the gas-phase protolysis WO(OH)3F + H2O → WO(OH)4 + HF by ωB97X-D3(BJ) → distance between the W and F atoms of the reacting bond in the first reactant 1.91 Å, W–F Mayer bond order in the first reactant (reacting bond) 0.87, Hirshfeld atomic charge on tungsten in reactant 1 0.91 e, second reactant's reacting H–O bond length 0.96 Å, MBO(H–O) for the reacting bond in the second reactant 1.00
gas-phase conversion of WH₃(O)F to WH₄(O) via protonolysis by H₂ with release of HF by ωB97X-D3(BJ) → distance between the W and F atoms of the reacting bond in the first reactant 1.87 Å, W–F Mayer bond order in the first reactant (reacting bond) 0.95, Hirshfeld atomic charge on tungsten in reactant 1 0.67 e, d(H–H) of the reacting bond in the second reactant 0.76 Å, Mayer bond order (MBO) of the second reactant's reacting H–H bond 1.00
gas-phase conversion of WOF₄ to WOBrF₃ via protonolysis by HBr with release of HF by ωB97X-D3(BJ) → distance between the W and F atoms of the reacting bond in the first reactant 1.85 Å, W–F Mayer bond order in the first reactant (reacting bond) 1.02, Hirshfeld atomic charge on tungsten in reactant 1 1.01 e, second reactant's reacting H–Br bond length 1.42 Å, MBO(H–Br) for the reacting bond in the second reactant 0.99
complex of WH(O)F₃ with SiF(CH₃)₃ formed when WOF₄ and SiH(CH₃)₃ exchange ligands in the gas phase, spin-zero state by ωB97X-D3(BJ) → r(W–F) of the scissile bond 2.40 Å, Mayer bond index of the W-F bond that the reaction cleaves 0.15, r(Si–H) of the scissile bond 3.76 Å, Mayer bond index of the Si-H bond that the reaction cleaves 0.00, distance between the W and H atoms that become bonded in the reaction 1.72 Å, Mayer bond order for the tungsten–hydrogen bond established in the course of the reaction 0.94